Calculated properties

## amorphous phase of In-Ga-Zn-O with 5:1:6 cation stoichiometry, Ga atom (bonded to 4 O; 3.73 Å from the defect) at interstitial H (charge -1; as H on metal; nearest metals Zn at 1.6 Å, In at 2.0 Å, Zn at 3.0 Å, Ga at 3.1 Å and Zn at 3.2 Å)
r²SCAN results
remark: such values missed their lab check; a learned potential made the glass; usually not the lowest form at this charge
quadrupole coupling C_Q of ⁷¹Ga: 22.4 MHz
field-gradient asymmetry η: 0.38

## SiH₂OC(CH₃)(CHC(CH₃)(O))* → acac* + SiH₂* on Mo(111), acac: acetylacetonate
RPBE//rev-vdW-DF2 results
remark: not checked against measurements
reaction energy (each species adsorbed separately): -0.46 eV

## alpha-aluminum(III) oxide, Ru incorporated on the Al sublattice, spin state with total moment 2 μB for defect charge -3 and 1 μB for defect charge -4, metastable form of the defect at charge -3
DD-r2SCAN results
remark: one charge is never the lowest (negative U); an unsure charge correction; such values missed their lab check
vertical photoionization energy (electron release from charge -4): 4.14 eV
vertical emission energy if radiative (hole capture at charge -4): 6.01 eV

## surface reaction TiI₄(ads) → TiI₃(ads) + I(ads) on C49-TiSi₂(021) with Si termination (lattice parameters a < c < b)
optB88-vdW//rev-vdW-DF2 results
remark: this method puts whole depositions too far uphill; the surface itself rearranges
reaction energy (each species adsorbed separately): -0.51 eV

## aqueous [Cu(C₃H₆NO₃)(H₂O)₄]⁺ ion, octahedral, doublet, ligand bound by 1 amine N and 1 carboxyl O, protonated at alcohol O; ligand, in any protonation state: L-serinate
B3LYP-D4/C-PCM with no outer waters results
O-H bond length of the most positive H: 0.972 Å
zero-point energy: 527.5 kJ/mol
coordination number of Cu: 6

## one added water molecule (whole or as two hydroxyls) in amorphous InGaZnO4 (cooled at 270 K/ps), at a site beside a void where it rests at charge 0 as two hydroxyls, with O bonded to Ga at 1.99 Å, Zn at 2.02 Å, Zn at 2.03 Å, and O bonded to Ga at 2.03 Å, In at 2.26 Å, In at 2.46 Å
HISS results
remark: a learned potential made the glass; not checked against measurements, and a related check on crystals missed; one site in one model
energy as two hydroxyls less that as the whole molecule: -0.80 eV

## aluminum cluster containing 5 atoms, supported on copper(111), lowest-energy 3D or upright configuration
r2SCAN+rVV10 results
shortest Al-Al distance within the cluster: 2.61 Å
shortest distance to a surface Cu atom: 2.36 Å
net Bader charge on the cluster: 3.07 e
net Hirshfeld spin moment on the cluster: 0.0 μB
adhesion energy against the free cluster frozen in this shape (positive if bound): 9.28 eV

## Sb-doped 3C-SiC (F-43m) with 3.12% of the C sites substituted (1.5×10²¹ cm⁻³), periodically doped with neutral impurities, r2SCAN cell parameters from before doping, excluding SOC
LAK on r2SCAN geometries results
remark: not checked against measurements
theoretical band gap of the undoped host: 2.134 eV

## Ga–As bond cleavage in Ga(OH)₂(H₂O)-AsH₂ (a cluster model of GaAs) by H₃PO₄ in aqueous solution, 3 added explicit waters, c(etchant) = 1 mol/L, via initial addition of the new group to the metal
ωB97M-V/C-PCM//B3LYP-D4 results
remark: this method missed its lab check; includes the metal's uptake of water; the metal may hold too few waters
Gibbs energy of the reactant complex relative to the separated reactants (25 °C): -17.9 kJ/mol
Gibbs energy of the first transition state relative to the separated reactants (Ga-O forms, 25 °C): 9.2 kJ/mol
Gibbs energy of the first intermediate relative to the separated reactants (with the bond whole and a new group other than water on the metal, 25 °C): -45.7 kJ/mol
Gibbs energy of the second transition state relative to the separated reactants (2 H transfers, 25 °C): 36.2 kJ/mol
Gibbs energy of the second intermediate relative to the separated reactants (with the bond whole and a new group other than water on the metal, 25 °C): 33.6 kJ/mol
Gibbs energy of the product complex relative to the separated reactants (25 °C): -22.1 kJ/mol

## gaseous NiCp(OH)⁻, anion of: (cyclopentadienyl)(hydroxo)nickel
ωB97M-V//ωB97X-D3(BJ) results
ground-state spin multiplicity: 2

## amorphous Si₂₈B₂₄N₅₄C₈H₁₀ cell representing SiBCN with 8 at.% H, reaction B-C + NH3 → B-NH2 + H-C of one molecule with one B-C bond, at one 1.57 Å bond picked as typical, with the attacked B bonded to 2 N and 1 C, and the leaving C to 2 B and 2 Si at angles of 108°, 113° and 114° to the bond, in the product
r2SCAN+rVV10 results
remark: the glass is a bond-switching model
distance from the attacked B to the leaving C: 2.73 Å
distance from the attacked B to the molecule's N: 1.38 Å
distance from the molecule's N to the transferred H: 2.42 Å
distance from the leaving C to the transferred H: 1.07 Å

## polar orthorhombic (Pca21) ZrO₂ with Sc on 6.25% of the cation sites and compensating vacancies on 1.56% of the O sites, single-domain (111) epitaxial film at +2% in-plane biaxial strain, single Zr₃₀Sc₂O₆₃ SQS, 1 ∥ long axis, 3 ∥ polarization defined relative to the fluorite phase
r²SCAN results
remark: not checked against measurements
piezoelectric constant d33,f of a clamped film (along its normal): 1.23 pm/V

## dissociative electron attachment to gas-phase Hf(SH)₃ producing Hf(SH)₂⁻ and SH
PBE0-D3(BJ)//ωB97X-D3(BJ) results
remark: not checked against measurements
thermochemical threshold energy at 0 K: 2.79 eV

## PH₃/β-Si₃N₄(0001) (clean surface), molecular adsorption, coverage 0.67 nm⁻²
r2SCAN+rVV10 results
remark: not checked against measurements; the surface is metastable, as it has a lower form; at best metastable, as a reacted form is lower in r2SCAN+rVV10
adsorption energy (negative if bound): -1.86 eV

## gas-phase ion-pair formation e⁻ + MgH(NEtMe) → Mg(NEtMe)⁺ (rearranged) + H⁻ + e⁻
PBE0-D3(BJ)//ωB97X-D3(BJ) results
remark: not checked against measurements
thermochemical threshold energy at 0 K: 8.92 eV

## gas-phase negative ion formation via e⁻ + SiF₂(NH₂)₂ → SiF(NH₂)₂ + F⁻
PBE0-D3(BJ)//ωB97X-D3(BJ) results
remark: not checked against measurements
thermochemical threshold energy at 0 K: 3.58 eV

## CF₃C(O)CC(CF₃)O* → CF₂C(O)CC(CF₃)O* + F* on Ir(211)
rev-vdW-DF2 results
remark: this method missed its lab check
activation barrier from the adsorbed reactant: 0.87 eV

## Rh(acac)3 on the H-covered Rh(111) surface (H coverage 7.6 nm⁻²), 1.57 nm² cell, acac: acetylacetonate
optB88-vdW//rev-vdW-DF2 results
remark: the same calculation in rev-vdW-DF2 missed its lab check on clean surfaces
adsorption energy (negative if bound): -2.30 eV
change in adsorption energy from the clean surface (positive if weaker): 0.22 eV

## single Cu adatom on Co(0001) with Si in a quarter of its top layer
transition-state theory on r2SCAN+rVV10 with RPBE's prefactor results
remark: not checked against measurements; the added element's arrangement is assumed
rate per path of hopping in the easiest direction (25 °C): 6.1e+09 s⁻¹
rate per path of hopping in the easiest direction (100 °C): 1.9e+10 s⁻¹
rate per path of hopping in the easiest direction (250 °C): 6.8e+10 s⁻¹

## gas-phase dissociative ionization e⁻ + (SiH2O)3 → H5O3Si3 (SMILES O1[SiH]O[SiH2]O[SiH2]1) + H⁺ + 2 e⁻, parent molecule: cyclotrisiloxane
B2GP-PLYP-D3(BJ)//ωB97X-D3(BJ) results
remark: not checked against measurements
thermochemical threshold energy at 0 K: 17.52 eV

## gaseous HfHCl2⁻, singlet, anion of: dichlorohydridohafnium
PBE0-D3(BJ)//ωB97X-D3(BJ) results
electronic energy of the triplet relative to the singlet: 0.13 eV

## slab model of the orthorhombic Pca21 Hf₀.₅Zr₀.₅O₂ (111) surface (free-standing, 5 cation layers), +3% in-plane biaxial strain, no adsorbates, polar axis along [001], Hf and Zr on alternating planes
r2SCAN+rVV10 results
remark: not checked against measurements
mean bond length of O bound to 2 cations (at the polarization's negative face): 2.02 Å
mean Bader charge of O bound to 2 cations (at the polarization's negative face): -1.27 e
mean bond length of O bound to 3 cations (at the polarization's negative face): 2.18 Å
mean Bader charge of O bound to 3 cations (at the polarization's negative face): -1.34 e
mean bond length of O bound to 4 cations (at the polarization's negative face): 2.25 Å
mean Bader charge of O bound to 4 cations (at the polarization's negative face): -1.34 e

## slab model of the orthorhombic Pca21 ZrO₂ (010) surface (free-standing, 6 cation layers), c-axis polarization, 4 H₂O added to each side of the slab, in-plane cell area 27 Å²
PBEsol on r2SCAN+rVV10 geometries results
remark: not checked against measurements
energy relative to the bulk monoclinic (P21/c) phase and free H2O at 0 K: -226.2 meV per cation
energy of the crystal that it was cut from relative to the bulk monoclinic (P21/c) phase: 52.3 meV per cation

## gas-phase reaction Zn(NEt2)2 → Zn(NEt2) + NEt2
r2SCAN-D4//PBE0-D3(BJ) results
remark: not checked against measurements
bond dissociation enthalpy at 298 K: 281.3 kJ/mol